DFT results

| Formula | Space group | Method | Result |
|---|---|---|---|
| orthorhombic PbIBr (lead bromoiodide) | Pnma | r²SCAN+rVV10 | mass density 7.00 g cm⁻³; E_hull (compound itself excluded from the hull) 6 meV atom⁻¹; cohesion energy 2.90 eV/atom |
| LiPdH2 | P63/mmc | r2SCAN meta-GGA | net magnetic moment μ 0.00 Bohr magnetons per atom |